Computed values

## perovskite-phase SrTiO$_3$ with In occupying 1 of the Ti sites and F occupying 1 of the O sites in 8 formula units, stress-free P1 cell, most stable ordering found, pseudocubic frame with a ≤ b ≤ c
r²SCAN+rVV10 results
remark: this method missed its lab check; the cell is polar, so this may be a frozen ferroelectric's response; omits the quantum motion that keeps real SrTiO3 non-polar
soft-mode frequency along the c axis: 217 1/cm

## Be-doped rock-salt MgO (2 Be replacing Mg in 16 formula units), single SQS, (111) film under -2% biaxial strain, space group P1, pseudocubic axes a ≤ b ≤ c
DFT (LDA) results
remark: the same calculation in r2SCAN+rVV10 missed its lab check; r2SCAN+rVV10 missed a lab check of how strain shifts anatase's soft mode
soft-mode frequency along the c axis: 491 1/cm

## 8-formula-unit anatase TiO$_2$ cell containing 2 Er_Ti and 1 oxygen vacancy (V_O), energetically preferred among sampled configurations, mechanically free, P1 structure, axes a ≤ b of the anatase parent cell
DFT-PBEsol results
remark: the same calculation in r2SCAN+rVV10 missed its lab check; the anatase cell is probably only metastable
soft-mode frequency along the c axis: 85 1/cm
proportion of the ionic dielectric response along a arising from the soft phonon: 0.07
fractional soft-mode contribution to ε$_{ion}$ along b: 0.18
proportion of the ionic dielectric response along c arising from the soft phonon: 0.10